First-principles data

La2Se3 (lanthanum sesquiselenide) (space group R-3c) was studied in r²SCAN + SOC, where its valence-band spin-splitting energy equals 0.00 meV, its valence-band spin-splitting constant equals 0.00 eV Å, its conduction-band spin splitting equals 0.00 meV and its k-linear conduction-band spin-splitting coefficient equals 0.00 eV Å. TiAs2 (titanium diarsenide) (space group I4/mcm) was studied in r2SCAN, where its L* (CIELAB colour) equals 78, its CIELAB red-green coordinate a* equals -1, its colour coordinate b* equals 6 and its CIE 1976 a,b chroma equals 6.